With RPBE//r2SCAN+rVV10, we obtain for the reaction O-Si(OH)(OEt)2* + H2O → O-Si(OH)2(OEt)* + EtOH (co-reactant's ligand exchange; following O-H* + Si(OEt)4 → O-Si(OEt)3* + EtOH and then O-Si(OEt)3* + H2O → O-Si(OH)(OEt)2* + EtOH; the grafted Si is bonded to one O of the surface) on α-cristobalite SiO2(101) with a single-silanol density of 4.9 nm⁻² (periodic cell with a 1.63 nm² cross section) (remark: not checked against measurements) a reactant adsorption energy (negative if bound) of -0.29 eV, an overall reaction energy ΔE (isolated reactants → isolated products) of -0.07 eV, an overall reaction energy at the most favourable site found (isolated reactants → isolated products) of -0.12 eV, a ΔE (separated reactants → adsorbed products, before desorption) of -0.36 eV and an energy change on desorption of the product molecule (adsorbed → gas) of 0.29 eV.